DFT results

Cd3SeS2 (Fdd2), interstitial S by r2SCAN+rVV10 with HSE06 band edges → (0/+) CTL above the VBM 0.42 eV, (0/+) CTL below the CBM 1.47 eV
sillimanite (Al₂SiO₅), B_Si, at the chemical potential limit most favorable to the defect by r2SCAN with HSE06 band edges (remark: further charges may be stable) → E_f(q = 0, EF = E_VBM) 2.45 eV, E_f(q = -1, EF = E_VBM) 4.25 eV
tetragonal Fe₈Al (I4/mmm, no. 139), (110) surface plane, outermost layer 3 Fe, subsurface 3 Fe by DFT-r2SCAN → vacuum work function 4.83 eV
orthorhombic K₂TiO₃ (Cmcm, no. 63), Ba_K, at the chemical potential limit most favorable to the defect by r2SCAN with HSE06 band edges (remark: further charges may be stable) → formation energy for EF in the middle of the band gap -0.90 eV
cubic Sr₂Si (Fm-3m, no. 225), (110) surface plane, outermost layer a half layer of Sr₂Si, subsurface Sr₂Si, from the bulk band edges by DFT-HSE06 → electron affinity (EA) 2.42 eV
Li3BO3 (P21/c), interstitial O by r2SCAN with HSE06 band edges (remark: further charges may be stable) → (0/+) CTL above the VBM 0.66 eV, (0/+) CTL below the CBM 6.61 eV, (2−/0) CTL above the VBM 3.17 eV, (2−/0) CTL below the CBM 4.10 eV
CaH2P2O7 (C2/c), Cl on O's site, site 8f at 0.19 0.17 0.17 by DFT-HSE06 → (−/+) CTL above the VBM 4.45 eV, (−/+) CTL below the CBM 3.25 eV
tetragonal LaIr₂Ge₂ (P4/nmm, no. 129), (001) surface plane, outermost layer a half layer of La, subsurface Ge by DFT-r2SCAN → vacuum work function 2.17 eV
monoclinic Ba₃B₆O₁₁F₂ (P2₁, no. 4), neutral Vac_B, 2a site (0.29, 0.38, 0.2), B-rich conditions by DFT-r2SCAN → formation energy E_f 9.08 eV
cubic Au₃NbTe₄ (P-43m, no. 215), Hᵢ, at the chemical potential limit most favorable to the defect by r2SCAN+rVV10 with HSE06 band edges → formation energy for EF in the middle of the band gap 1.34 eV
orthorhombic Co₂Ni (Cmcm, no. 63), (110) surface plane, outermost layer CoNi, subsurface 2 Co by DFT-r2SCAN → sphere-integrated magnetisation of the outermost nickel atoms 0.92 μB, sphere-integrated magnetisation of the outermost cobalt atoms 2.13 μB
Bi2O2S (Pnnm), (100) surface, ending in O over Bi and S, from the bulk band edges by DFT-HSE06 → ionization energy 5.40 eV
tetragonal Ca₃Ti₂O₇ (I4/mmm, no. 139), (001) surface plane, outermost layer O, subsurface Ca, from the bulk band edges by DFT-r2SCAN → electron affinity (EA) 2.51 eV
rhombohedral Au₃SbS₃ (R3c, no. 161), Cl_S by r2SCAN with HSE06 band edges → ZPL for capture of a valence-band hole (initial charge state 0) 1.26 eV, lattice relaxation energy for hole capture by the 0 charge state 0.16 eV, mean phonon energy ħω for hole capture at q = 0 20 meV, classical hole capture barrier (q = 0) 1.88 eV, peak emission energy Eem for hole capture at charge 0 (if radiative) 1.10 eV, 300 K emission peak width (FWHM) for capture of a VBM hole by the 0 charge state 0.22 eV
rhombohedral KGdS₂ (R-3m, no. 166), (10-11) surface plane, outermost layer a half layer of K, subsurface S by r2SCAN+rVV10 → occupied surface-state energy relative to the VBM 0.14 eV, half the trace of the surface stress tensor (tensile positive) 0.3 N/m
orthorhombic NaCrF₆ (Pnma, no. 62), (001) surface plane, outermost layer F, subsurface 2 F and Cr by r2SCAN+U → occupied surface-state energy relative to the VBM 0.60 eV, half the trace of the surface stress tensor (tensile positive) 0.1 N/m